DFT results

With r²SCAN+rVV10, we obtain for an O atom (in C2H5O; bonded to C, and to 2 Zn of the surface) of reacted Si(OEt)4 (split into C6H15O3Si (on O and Zn) and C2H5O (on Zn)) on bare non-crystalline InGaZnO$_{4}$ (adsorbate coverage of 0.86 per nm²) (remark: one small patch, and a learned potential made the glass; other products may be lower) a bond length O-C of 1.43 Å, a shortest bond length O-Zn (to the surface) of 1.92 Å, a longest bond length O-Zn (to the surface) of 1.93 Å and a height above the adsorbate-free surface's top heavy atom of 0.1 Å. Calculations on an O atom (in C9H10O3Ru; bonded to C, and to Ru of the surface) of reacted tricarbonyl(2,3-dimethylbutadiene)ruthenium (split into C8H10O2Ru (on Ru) and CO (on Ru)) on bare Ru(0001) (coverage 0.99 per nm²) with r²SCAN+rVV10 (remark: other products may be lower) yield a bond length O-C of 1.26 Å, a bond length O-Ru (to the surface) of 2.17 Å and a height above the adsorbate-free surface's top heavy atom of 2.1 Å.